DFT results

ZrSi3S8 (P-3m1) was studied in r²SCAN+rVV10 (remark: doubtful), where its orientationally averaged effective hole mass (harmonic average) equals 0.412 m_0.